Task: estimate the r²SCAN result for Ca$_{2}$SiO$_{4}$ (C2/c, #15).
Answer: hole mass (at 11° from a) 2.6 m_e, hole mass (along b) 5.7 m_e and hole mass (at 11° from the normal to the ab plane) 6.4 m_e

Q: What does r2SCAN+U give for silver magnesium cobalt fluoride (Ag$_{2}$MgCoF$_{6}$) (P2$_{1}$/c, #14)?
A: The hole mass (along a) is 16 m_e.

Q: What does r2SCAN+rVV10 give for LiBiO2 (P4/nmm)?
A: The hole mass (in the ab plane) is 0.26 m_e.

Task: estimate the r2SCAN+rVV10 result for KLiSeCl$_{6}$ (P312, #149).
Answer: hole mass (in the ab plane) 19 m_e and hole mass (along c) 24 m_e